Calculated properties

Q: What does r2SCAN+rVV10 give for C20H20CoN2O8 in P-1?
A: The repeat distance per layer in the bulk is 4.21 angstrom and the min. interlayer contact length is 1.96 angstrom.